Simulation summary

| Compound | System | Theory | Remark | Result |
|---|---|---|---|---|
| Ga-Zn-O in the amorphous phase (Ga:Zn at. ratio 5:1) | Ga atom (bonded to 4 O; to 5 O without the defect; 3.94 Å from the defect) at interstitial H (charge -1; as a hydroxyl; nearest metals Ga at 2.4 Å, Ga at 2.5 Å, Ga at 2.9 Å, Ga at 3.0 Å and Ga at 3.2 Å) | HSE06 on r²SCAN geometries | such values missed their lab check; a learned potential made the glass; metals trap two of the electrons; includes a lasting rearrangement of the glass | ⁷¹Ga quadrupole coupling constant (C_Q) 23.2 MHz |
| In-Ga-O in the amorphous phase (In:Ga at. ratio 1:2) | Ga atom (bonded to 4 O at 1.78 to 1.89 Å), pristine, quenched model 8 | HSE06 on r²SCAN geometries | such values missed their lab check; a learned potential made the glass | ⁷¹Ga quadrupole coupling constant (C_Q) -18.0 MHz |
| amorphous phase of In-Ga-Zn-O with 2:3:1 cation stoichiometry | Ga atom (bonded to 5 O; 2.97 Å from the defect) at an O vacancy with one H 6.0 Å away (charge -1; as H on metal; the missing O was bonded to 1 In and 2 Ga; the metals nearest to the vacant site are In at 2.0 Å, Zn at 2.3 Å, Ga at 2.5 Å, Ga at 3.0 Å and In at 3.1 Å) | DFT (r2SCAN) | such values missed their lab check; a learned potential made the glass; it may ionize in a larger cell; metals trap two of the electrons, and in HSE06 such forms are almost never as stable as charge +1 | ⁷¹Ga quadrupole coupling constant (C_Q) 11.3 MHz; EFG asymmetry parameter η 0.66 |
| amorphous phase of In-Ga-Zn-O with 3:2:1 cation stoichiometry | Ga atom (bonded to 4 O at 1.82 to 1.89 Å) (the lower in coupling of 2 such), pristine, quenched model 5 | HSE06 on r²SCAN geometries | such values missed their lab check; a learned potential made the glass | ⁷¹Ga quadrupole coupling constant (C_Q) -21.4 MHz |
| amorphous phase of In-Ga-Zn-O with 1:4:1 cation stoichiometry | Ga atom (bonded to 5 O; 3.73 Å from the defect) at an O vacancy holding one H (charge -1; as H on metal; the missing O was bonded to 1 In, 1 Ga and 1 Zn; nearest metals Ga at 1.7 Å, In at 2.0 Å, Zn at 2.2 Å, Ga at 3.2 Å and Ga at 3.7 Å) | HSE06 on r²SCAN geometries | such values missed their lab check; a learned potential made the glass; metals trap two of the electrons, and in HSE06 such forms are almost never as stable as charge +1 | ⁷¹Ga quadrupole coupling constant (C_Q) 22.3 MHz |
| In-Ga-O in the amorphous phase (In:Ga at. ratio 1:5) | Ga atom (bonded to 5 O; 3.07 Å from the defect) at an O vacancy holding one H (charge -1; as H on metal; the missing O was bonded to 1 In and 2 Ga; nearest metals Ga at 1.7 Å, In at 1.9 Å, Ga at 2.1 Å, Ga at 3.1 Å and Ga at 3.6 Å) | LAK on r²SCAN geometries | such values missed their lab check; a learned potential made the glass; metals trap two of the electrons, and in HSE06 such forms are almost never as stable as charge +1 | ⁷¹Ga quadrupole coupling constant (C_Q) -18.3 MHz |
| Ga-Zn-O in the amorphous phase (Ga:Zn at. ratio 2:1) | Ga atom (bonded to 4 O; 3.88 Å from the defect) at interstitial H (charge +1; as a hydroxyl; nearest metals Ga at 2.3 Å, Ga at 2.6 Å, Ga at 2.7 Å, Ga at 3.1 Å and Ga at 3.3 Å) | LAK on r²SCAN geometries | such values missed their lab check; a learned potential made the glass; includes a lasting rearrangement of the glass | ⁷¹Ga quadrupole coupling constant (C_Q) 11.1 MHz |
| Ga-Zn-O in the amorphous phase (Ga:Zn at. ratio 1:1) | Ga atom (bonded to 5 O; 3.95 Å from the defect) at an O vacancy holding one H (charge +1; as H on metal; the missing O was bonded to 1 Ga and 3 Zn; nearest metals Zn at 1.9 Å, Zn at 1.9 Å, Ga at 2.0 Å, Zn at 2.4 Å and Zn at 3.7 Å) | HSE06 on r²SCAN geometries | such values missed their lab check; a learned potential made the glass | ⁷¹Ga quadrupole coupling constant (C_Q) 21.4 MHz |
| amorphous In-Ga-Zn oxide (In:Ga:Zn = 1:2:1) | Ga atom (bonded to 4 O; 3.24 Å from the defect) at an O vacancy holding two H (charge 0; as two H on metals; the missing O was bonded to 1 In, 1 Ga and 1 Zn; nearest metals Zn at 1.8 Å, Ga at 2.1 Å, In at 2.6 Å, Ga at 3.1 Å and Ga at 3.2 Å) | DFT (r2SCAN) | such values missed their lab check; a learned potential made the glass | ⁷¹Ga quadrupole coupling constant (C_Q) -8.6 MHz; EFG asymmetry parameter η 0.76 |
| glassy Ga$_{2}$O$_{3}$ | Ga atom (bonded to 4 O; 3.97 Å from the defect) at interstitial H (charge -1; as a hydroxyl; nearest metals Ga at 2.4 Å, Ga at 2.6 Å, Ga at 3.0 Å, Ga at 3.4 Å and Ga at 3.4 Å) | LAK on r²SCAN geometries | such values missed their lab check; a learned potential made the glass; metals trap two of the electrons; includes a lasting rearrangement of the glass | ⁷¹Ga quadrupole coupling constant (C_Q) -9.5 MHz |